Simulation summary

| formula | case | theory | remark | mean F-Ru ICOHP (added F bonded to 2 Ru) [eV] | mean F-Ru bond order ICOBI (added F bonded to 2 Ru) |
|---|---|---|---|---|---|
| initially clean Ru(101̄0) after adsorption of 13.1 F atoms per nm² | 0.92 nm² supercell | r2SCAN+rVV10 | from a provisional projection; r2SCAN+rVV10's magnetism here may be an artefact | -2.23 | 0.26 |